With r²SCAN, we obtain for an O atom (bonded to 2 In and 1 Zn; 3.43 Å from the defect) at interstitial H (charge +1; as a hydroxyl; nearest metals In at 2.6 Å, Zn at 2.6 Å, In at 2.6 Å, Ga at 2.7 Å and Zn at 2.9 Å) in amorphous InGaZnO4 (cooled at 3 K/ps) (remark: such values missed their lab check; a learned potential made the glass; includes a lasting rearrangement of the glass) a ¹⁷O quadrupolar coupling constant C_Q of 4.76 MHz and a quadrupolar asymmetry parameter ηQ of 0.69.